{"formula": "triclinic C₁₆H₁₈ClNO₂S", "sg": "No. 2", "xc": "r²SCAN+rVV10", "electron density of states mass [m_e]": 7.9, "effective density of conduction states at 300 K [per cm³]": 5.6e+20, "distance to the next conduction band [eV]": 0.00, "hole mass [m_e]": 6.1, "hole density of states mass [m_e]": 5.1, "effective density of valence states at 300 K [per cm³]": 2.9e+20}
{"formula": "Rb2Pu2ZrS6", "sg": "C2/m", "xc": "r²SCAN+rVV10", "volume [Å³/atom]": 29.0}
{"formula": "K2PdSe2", "sg": "Immm", "xc": "r²SCAN+rVV10", "mean Bader basin volume (K) [Å³]": 21.1, "mean Bader basin volume (Pd) [Å³]": 22.9, "mean Bader basin volume (Se) [Å³]": 33.5}
{"formula": "orthorhombic Cu₃Er₂S₅Tl", "sg": "No. 63", "xc": "r²SCAN", "remark": "4f levels left out", "theoretical least direct gap slope with log volume [eV]": 1.47, "hydrostatic bulk modulus [GPa]": 65.0}
{"formula": "tetragonal Cr₂HoNaO₈", "sg": "No. 119", "xc": "r²SCAN", "mean electron effective mass [m_e]": 1.30}
{"formula": "cubic CrFr₂H₆K", "sg": "No. 225", "xc": "HSE", "theoretical least direct gap [eV]": 4.64, "theoretical band gap with spin-orbit coupling [eV]": 4.63}
{"formula": "orthorhombic CaGa₃Zn₂", "sg": "No. 71", "xc": "r²SCAN", "interband ε2 (0.5 eV)": 93, "interband ε2 (0.75 eV)": 68, "interband ε2 (1 eV)": 57, "interband ε2 (1.25 eV)": 50, "interband ε2 (1.5 eV)": 37, "interband ε2 (2 eV)": 26}
{"formula": "trigonal AsBi₂Y₃", "sg": "No. 164", "xc": "r²SCAN+rVV10", "states at the Fermi level per eV per atom of its element (Y 4d)": 0.16, "states at the Fermi level per eV per atom of its element (Bi 6s)": 0.001, "states at the Fermi level per eV per atom of its element (Bi 6p)": 0.12, "states at the Fermi level per eV per atom of its element (As 4s)": 0.001, "states at the Fermi level per eV per atom of its element (As 4p)": 0.051}
{"formula": "monoclinic Li₂PuS₄Sc", "sg": "No. 10", "xc": "r²SCAN", "electron mass (at 4° from c) [m_e]": 4.3, "electron mass (along b) [m_e]": 7.7, "electron mass (at 4° from the normal to the bc plane) [m_e]": 29}
{"formula": "triclinic C₁₅H₁₀BrFO₃S", "sg": "No. 2", "xc": "r²SCAN+rVV10", "energy above hull [meV/atom]": 278, "cohesive energy [eV/atom]": 5.14, "density [g/cm³]": 1.88}
{"formula": "Cu2Ag2Au3", "sg": "Cmmm", "xc": "r²SCAN", "mean interband ε2 from 800 to 2500 nm": 18}
{"formula": "orthorhombic PPtSc", "sg": "No. 62", "xc": "r²SCAN", "permittivity at 633 nm (ε1)": 17, "permittivity at 633 nm (ε2)": 21}
{"formula": "Ru2MnAl", "sg": "P4/mmm", "xc": "r²SCAN", "reflectance (450 nm) [%]": 50, "reflectance (550 nm) [%]": 52, "reflectance (633 nm) [%]": 54, "reflectance (650 nm) [%]": 55}
{"formula": "monoclinic antimony telluride (Sb₂Te₃)", "sg": "No. 12", "xc": "r²SCAN+rVV10", "distance to the next valence band [eV]": 0.31}
{"formula": "AgAlGe2O6", "sg": "C2/c", "xc": "r²SCAN", "formation energy [eV/atom]": -1.89}
{"formula": "tetragonal La₂Pd₃PtSb₄", "sg": "No. 115", "xc": "r²SCAN", "colour CIELAB (L*)": 76, "colour CIELAB (a*)": -2, "colour CIELAB (b*)": 4, "colour CIELAB (C*)": 4}